Simulation summary

Crystal, Space group, System, Method, E_sol(Mo_Nb) [eV], E_sol(Mo_Nb) at the solubility limit [eV], Volume change per Mo atom substituting for Nb [Å³], Binding energy between a vacancy and substitutional molybdenum on the niobium site [eV]
β-Nb2N, P-31m, dilute Mo solute, r²SCAN, 0.62, 0.64, -1.9, 0.38